Calculated properties

## Au2CO3 (P21/m)
GW (G₀W₀@HSE06) results
calculated band-gap energy: 2.02 eV

## MgZrZn (P4/nmm), +1.5% shear strain between [100] and [001]
r2SCAN+D3(BJ)-ATM results
calculated band-gap energy: 0.00 eV

## tetradymite-type Bi2Te2Se (R-3m)
DD-r2SCANH results
calculated band-gap energy: 0.66 eV
experimental value: band gap = 0.3 eV

## ZrSHCl (R3m)
PBE0 results
calculated band-gap energy: 3.68 eV

## Pb₂SnSiAs₄ (I-42m)
GGA-PBEsol results
calculated band-gap energy: 0.00 eV

## Sc₄FeZnAlGa (R3m)
r2SCAN meta-GGA results
calculated band-gap energy: 0.00 eV

## Rb2PdHg2Cl8 (C2/m)
HSE06 hybrid DFT results
calculated band-gap energy: 3.50 eV

## Au₇In₂Ga₂ intermetallic (C2/m), (001) biaxial strain, ε = -1%
HSE06 hybrid DFT results
calculated band-gap energy: 0.00 eV

## ordered Sn₀.₅Si₀.₅C₃ (Amm2), ε_[010] = +1%, uniaxial
mBEEF results
calculated band-gap energy: 0.00 eV

## silver copper sulfide Ag₃CuS₂ (I4₁/a)
HSE12s results
calculated band-gap energy: 2.05 eV
experimental value: Ag3CuS2 (jalpaite, I41/amd): band gap = 1.05 eV (298 K, direct)

## Y2Ru3Au (R-3m)
r2SCAN meta-GGA results
calculated band-gap energy: 0.00 eV

## potassium nickel palladium telluride K₄NiPdTe₄ (C2/m)
mBJ results
calculated band-gap energy: 0.90 eV